GaN(0001), with three F for every four top Ga atoms, after replacing 1.9 N per nm² by 3 F each (1.05 nm² cell) was studied in HSE06//r2SCAN+rVV10 (remark: the polar slab has an unscreened field), where its Ev of the slab's upper half relative to E_vac equals -8.77 eV and its conduction band minimum of the slab's upper half relative to vacuum equals -4.69 eV.
initially bare In0.5Ga0.5As(110), after adsorbing 1.4 Cl per nm² (1.46 nm² cell) was studied in r2SCAN+rVV10 (remark: a rebuilt layer, which a real surface needn't reach; the alloy is an ordered stand-in; this method missed its lab check on level shifts), where its Ev of the slab's upper half relative to E_vac equals -5.48 eV and its conduction band minimum of the slab's upper half relative to vacuum equals -4.32 eV.
Within HSE06//r2SCAN+rVV10, Br adsorbed on clean Si(111)-2×2 (adatom and rest-atom structure), 5.2 atoms/nm² (1.53 nm² surface cell) (remark: a rebuilt layer, which a real surface needn't reach; r2SCAN+rVV10 missed its lab check on level shifts) is found to have an Ev of the slab's upper half relative to E_vac of -5.90 eV and a conduction band minimum of the slab's upper half relative to vacuum of -4.30 eV.
the β-Si3N4(10-10) surface bearing 4.5 NH2 and 4.5 NH per nm², with 1.5 HF per nm² adsorbed (1.32 nm² surface cell) was studied in HSE06//r2SCAN+rVV10, where its Ev of the slab's upper half relative to E_vac equals -5.59 eV and its conduction band minimum of the slab's upper half relative to vacuum equals -0.72 eV.
Within r2SCAN+rVV10, HCl-exposed a-HfO2 (initially 6.7 OH/nm²), HCl uptake 1.7 nm⁻² (1.20 nm² surface cell) (remark: a rebuilt layer, which a real surface needn't reach; one patch of a glass that a learned potential made) is found to have an Ev of the slab's upper half relative to E_vac of -6.63 eV and a conduction band minimum of the slab's upper half relative to vacuum of -2.19 eV.
Within r2SCAN+rVV10, Ge(100) 2×1 with both atoms of every dimer bearing one H, after 2.3 HF per nm² have adsorbed (1.28 nm² surface cell) (remark: a rebuilt layer, which a real surface needn't reach; this method missed its lab check on level shifts) is found to have an Ev of the slab's upper half relative to E_vac of -5.37 eV and a conduction band minimum of the slab's upper half relative to vacuum of -3.83 eV.
Within r2SCAN+rVV10, 4H-SiC(000-1) with one H on each top C atom, after adsorbing 4.1 H per nm² (0.98 nm² surface cell) (remark: a rebuilt layer, which a real surface needn't reach; on the hexagonally stacked one of this polytype's two terraces; this method missed its lab check on level shifts) is found to have an Ev of the slab's upper half relative to E_vac of -4.57 eV and a conduction band minimum of the slab's upper half relative to vacuum of -1.63 eV.
diamond(100)-(2×1), with one H on each dimer atom, after adsorbing 2.0 HF per nm² (1.01 nm² cell) was studied in r2SCAN+rVV10 (remark: a rebuilt layer, which a real surface needn't reach; this method missed its lab check on level shifts), where its Ev of the slab's upper half relative to E_vac equals -5.15 eV and its conduction band minimum of the slab's upper half relative to vacuum equals -0.71 eV.
Within HSE06//r2SCAN+rVV10, the fluorinated monoclinic ZrO2(001) surface bearing 7.5 bridging F/nm², after 0.9 O/nm² were each substituted by 2 F (1.07 nm² surface cell) (remark: a rebuilt layer, which a real surface needn't reach) is found to have an Ev of the slab's upper half relative to E_vac of -9.30 eV and a conduction band minimum of the slab's upper half relative to vacuum of -3.69 eV.
initially bare hexagonal La2O3(0001) after adsorption of 0.8 HBr per nm² (1.20 nm² surface cell) was studied in r2SCAN+rVV10, where its Ev of the slab's upper half relative to E_vac equals -6.08 eV and its conduction band minimum of the slab's upper half relative to vacuum equals -1.82 eV.